First-principles data

## VO₂H₂ [P3̄m1]
r2SCAN+U results
largest atomic moment: 2.27 μB
magnetisation: 0.00 T
lead of parallel spins over the best other order: -49 meV per magnetic atom

## Zr₂YTe₃ [Cm]
r2SCAN+rVV10 results
remark: the magnetic order is undecided
largest atomic moment: 0.20 μB
magnetisation: 0.06 T
size of the spin polarisation at Fermi level: 41 %
lead of parallel spins over the best other order: 1 meV per magnetic atom

## Ni₂La₂Te₅ [C2]
r2SCAN+rVV10 results
remark: the magnetic order is undecided
largest atomic moment: 0.37 μB
magnetisation: 0.00 T
size of the spin polarisation at Fermi level: 0.00 %
lead of parallel spins over the best other order: -2 meV per magnetic atom

## CuCF6 [P21]
r2SCAN+rVV10 results
largest atomic moment: 0.74 μB
magnetisation: 0.00 T
lead of parallel spins over the best other order: -15 meV per magnetic atom

## HfCuO₃ [P2₁]
DFT-r2SCAN results
largest atomic moment: 0.60 μB
magnetisation: 0.00 T
lead of parallel spins over the best other order: -32 meV per magnetic atom

## MoCrSc₂N₄ [C2]
DFT-r2SCAN results
largest atomic moment: 2.35 μB
magnetisation: 0.00 T
lead of parallel spins over the best other order: -47 meV per magnetic atom

## Ba3RuO5 [Immm]
DFT-r2SCAN results
largest atomic moment: 1.11 μB
magnetisation: 0.00 T
size of the spin polarisation at Fermi level: 0.00 %
lead of parallel spins over the best other order: -7 meV per magnetic atom

## ZnNi2ZrO5 [Cmcm]
r2SCAN+U results
largest atomic moment: 1.67 μB
magnetisation: 0.00 T
lead of parallel spins over the best other order: -3 meV per magnetic atom

## Mn₄BaAs₂Te₂ [I4/mmm]
r2SCAN+rVV10 results
largest atomic moment: 3.98 μB
magnetisation: 0.00 T
lead of parallel spins over the best other order: -429 meV per magnetic atom

## Co3Ni4 [I4/mmm]
DFT-r2SCAN results
largest atomic moment: 1.99 μB
magnetisation: 1.30 T
size of the spin polarisation at Fermi level: 68 %
lead of parallel spins over the best other order: 43 meV per magnetic atom

## Cr(BF4)F2 [C2/m]
r2SCAN+U results
largest atomic moment: 2.39 μB
magnetisation: 0.00 T
lead of parallel spins over the best other order: -19 meV per magnetic atom

## Co₂F₇ [C2/c]
r2SCAN+U results
remark: the magnetic order is undecided
largest atomic moment: 3.22 μB
magnetisation: 0.11 T
lead of parallel spins over the best other order: -35.4 meV per magnetic atom

## VNb₂S₄ [P3̄1m]
r2SCAN+rVV10 results
remark: the magnetic order is undecided
largest atomic moment: 2.09 μB
magnetisation: 0.09 T
lead of parallel spins over the best other order: -155 meV per magnetic atom

## Mo4Fe4GeSi3 [Pm]
DFT-r2SCAN results
largest atomic moment: 2.53 μB
magnetisation: 0.00 T
size of the spin polarisation at Fermi level: 0.00 %
lead of parallel spins over the best other order: -36 meV per magnetic atom

## Na4MnO4 [Fmm2]
r2SCAN+U results
largest atomic moment: 2.40 μB
magnetisation: 0.00 T
lead of parallel spins over the best other order: -2 meV per magnetic atom

## NiZnY₂Se₅ [P4̄m2]
r2SCAN+rVV10 results
largest atomic moment: 1.02 μB
magnetisation: 0.00 T
size of the spin polarisation at Fermi level: 0.00 %

## HfNi₂BaO₆ [Cm]
r2SCAN+U results
largest atomic moment: 1.67 μB
magnetisation: 0.00 T
lead of parallel spins over the best other order: -46 meV per magnetic atom

## TiCaP₂O₆ [P1̄]
r2SCAN+U results
largest atomic moment: 0.73 μB
magnetisation: 0.00 T
lead of parallel spins over the best other order: -5 meV per magnetic atom

## MoIn₂O₅ [Cmcm]
r2SCAN+U results
largest atomic moment: 1.07 μB
magnetisation: 0.00 T
lead of parallel spins over the best other order: -14 meV per magnetic atom

## Cu3AgPO2 [P1]
r2SCAN+rVV10 results
largest atomic moment: 0.72 μB
magnetisation: 0.00 T
size of the spin polarisation at Fermi level: 0.00 %
lead of parallel spins over the best other order: -6 meV per magnetic atom

## VAu2N [C2/m]
DFT-r2SCAN results
largest atomic moment: 1.16 μB
magnetisation: 0.00 T
size of the spin polarisation at Fermi level: 0.00 %
lead of parallel spins over the best other order: -138 meV per magnetic atom

## ZrMnSe₃ [P2₁/m]
r2SCAN+rVV10 results
largest atomic moment: 4.14 μB
magnetisation: 0.01 T
size of the spin polarisation at Fermi level: 36 %
lead of parallel spins over the best other order: -75 meV per magnetic atom

## WCrF₆ [P2₁/m]
r2SCAN+U results
largest atomic moment: 2.37 μB
magnetisation: 0.00 T
lead of parallel spins over the best other order: -10 meV per magnetic atom

## SnMn₂SiO₆ [Cmmm]
r2SCAN+U+rVV10 results
largest atomic moment: 4.13 μB
magnetisation: 0.00 T
lead of parallel spins over the best other order: -37 meV per magnetic atom